Mg at the (10-13)[1-210] symmetric tilt grain boundary in hcp Ru, substituting for Ru, 2.25 solute atoms per nm² | r2SCAN | minimum Mg–Ru separation 2.70 angstrom | Bader charge of the Mg solute 1.60 e | dilation normal to the GB plane relative to the clean GB 0.05 angstrom